First-principles data

At the r2SCAN level, Zr6RuAs2 (P-62m, hexagonal) shows a D(EF) of 1.07 per eV per atom.

At the HSE06 level, Ba2Ir2SnSi (P4mm, tetragonal) shows a calculated E_gap of 0.00 eV.

According to r2SCAN, PbCdAs2O7 (P-1, triclinic) has a mean atomic volume of 13.9 Å³/atom.

According to r2SCAN, Yb3GaC (Pm-3m) has a centroid of the occupied Ga 4p PDOS (EF = 0) of -1.00 eV, a number of electrons in occupied 2p states per C atom of 3.2 and a centroid of the occupied C 2p PDOS (EF = 0) of -1.85 eV.